MS-B86bl predicts that Fe₃V (space group Pm3̄m, no. 221) (remark: doubtful) has a formation energy of -0.05 eV/atom.
PET-OMat-S (machine-learned potential) gives CsSbN₂ (space group Fd3̄m, no. 227) a formation energy of 0.40 eV/atom.
r²SCAN+D3(BJ) predicts that MgSe₂ (space group P6₃/mmc, no. 194) (remark: doubtful: the cell's symmetry or starting geometry may have kept it from a lower structure) has a formation energy of -0.38 eV/atom.
GGA-PBEsol gives RuMo₇ (space group Im3̄m, no. 229) a formation energy of 0.07 eV/atom.
GGA-PBEsol predicts that GaRhFeZr (space group F4̄3m, no. 216) has a formation energy of -0.61 eV/atom.
mBEEF gives MnFeS₃ (space group P2₁/m, no. 11) (remark: doubtful: it includes the strain energy of another functional's geometry) a formation energy of -0.46 eV/atom.
r2SCAN meta-GGA gives Al₆IrY (space group P4/mmm, no. 123) a formation energy of -0.55 eV/atom.
HSE06 hybrid DFT gives Pt₂LuGe₂ (space group I4/mmm, no. 139) (remark: doubtful: it includes the strain energy of another functional's geometry) a formation energy of -0.86 eV/atom.